{"formula": "GaAs", "sg": "F-43m", "case": "Li interstitial at the Ga-core 90° Shockley partial dislocation, Burgers vector 1/6⟨112⟩, line along ⟨110⟩, glide plane (111), core structure: glide set, with the double-period reconstruction, one defect per 16.0 Å of line", "xc": "HSE06 on r²SCAN geometries", "remark": "not checked against measurements", "thermodynamically stable defect charge state at the core, midgap Fermi level [e]": 1, "equilibrium charge state q in the bulk for EF = E_VBM + Eg/2 [e]": 1}
{"formula": "Si", "sg": "Fd-3m", "case": "Zr on an interstitial site at the Shockley partial with a 30° angle between Burgers vector and dislocation line, Burgers vector 1/6⟨112⟩, line along ⟨110⟩, glide plane (111), core structure: glide set, with its core atoms paired along the line, one defect per 15.4 Å of line", "xc": "HSE06 on r²SCAN geometries", "remark": "not checked against measurements", "thermodynamically stable defect charge state at the core, midgap Fermi level [e]": 1, "equilibrium charge state q in the bulk for EF = E_VBM + Eg/2 [e]": 1, "(+2/+1) transition level above the bulk valence band maximum for the defect at the dislocation core [eV]": 0.31, "(+1/0) transition level above the bulk valence band maximum for the defect at the dislocation core [eV]": 0.71, "bulk defect level (+3/+2) above Ev [eV]": 0.01, "bulk defect level (+2/+1) above Ev [eV]": 0.16}